formula & space group & system & method & remark & specific surface energy [J/m²] & measured \\
\hline
AlB2-type titanium diboride(11-20) slab & P6/mmm, #191 & 7.5 Å thin film & r2SCAN & - & 4.16 & - \\
IrPtSi2(010) slab & P21/m, #11 & 5.3 Å thin film & PBE & - & 1.92 & - \\
B2NP(11-20) slab & R3m, #160 & 8.7 Å thin film & LDA & doubtful: it includes the strain energy of another functional's geometry & 0.81 & - \\
WTaO4(100) slab & P-421m, #113 & 7.5 Å thin film & PBE & - & 1.16 & - \\
hexagonal cadmium selenide(10-10) slab & - & 14.9 Å thin film & PET-OMat-S (machine-learned potential) & - & 0.24 & - \\
NiO & Fm-3m & (001) surface, 10.2 Å film & PBEsol & not the ground state & 0.48 & - \\
ordered Mg0.5Cd0.5S(11-20) slab & P3m1, #156 & 4.1 Å thin film & r2SCAN & - & 0.47 & - \\
wurtzite magnesium oxide(11-20) slab & P63mc, #186 & 6.6 Å thin film & PET-OMat-S (machine-learned potential) & - & 1.35 & MgO (phase not stated): surface energy = 1.2 J/m² (single crystal, effective cleavage initiation energy, approximate mean, precracked and tested at 77 K, double-cantilever beam cleavage) \\
CuPt-ordered InGaAs2 & R3m & (11-20) surface, 8.3 Å film & PET-OMat-S (machine-learned potential) & - & 0.45 & - \\
cupric oxide(101) slab & P42/mmc, #131 & 7.6 Å thin film & CHGNet 0.3.0 (machine-learned potential) & - & 0.49 & - \\
Mg2ZnO3(001) slab & Immm, #71 & 18.1 Å thin film & SevenNet-0+D3(BJ) (machine-learned potential) & - & 2.49 & - \\
CuInPI(11-20) slab & R3m, #160 & 6.2 Å thin film & PBE & doubtful: it includes the strain energy of another functional's geometry & 0.35 & - \\
ordered In0.6Ga0.4(100) slab & I4/mmm, #139 & 5.1 Å thin film & PBE & - & 0.46 & - \\
LiCuS2(100) slab & Pnnm, #58 & 11.7 Å thin film & PBEsol & - & 0.32 & - \\
CoNiAl2 & P4/mmm & (110) surface, 6.0 Å film & SevenNet-l3i5 (machine-learned potential) & - & 1.61 & - \\
Ta2TiC3(001) slab & Immm, #71 & 18.7 Å thin film & PET-MAD-S 1.6 (machine-learned potential) & - & 3.88 & - \\
Ni2AuSn(001) slab & Cmcm, #63 & 6.4 Å thin film & PBEsol & - & 1.27 & - \\
K2NiF4-type Sr2VO4(001) slab & - & 18.9 Å thin film & PET-OMat-S (machine-learned potential) & - & 0.57 & - \\
ordered In0.5Ga0.5P0.5As0.5(010) slab & Cm, #8 & 8.1 Å thin film & PET-MAD-S 1.6 (machine-learned potential) & - & 0.65 & - \\
Li2FCl(11-20) slab & P3m1, #156 & 7.1 Å thin film & r2SCAN & - & 0.07 & - \\
ordered CdS0.5Se0.5(11-20) slab & R3m, #160 & 4.3 Å thin film & PBE & - & 0.24 & - \\
wurtzite cadmium oxide(10-10) slab & P63mc, #186 & 9.4 Å thin film & r2SCAN & - & 0.90 & CdO (Fm-3m): mean surface energy = 0.5 J/m² (rough surface enthalpy from heat of dissolution of powder, heat of solution calorimetry) \\
α-SnS & Pnma & (110) surface, 9.5 Å film & LDA & doubtful: it includes the strain energy of another functional's geometry & 0.56 & - \\
AgCuNiSn & Pmn21 & (100) surface, 4.5 Å film & PBE & - & 0.82 & - \\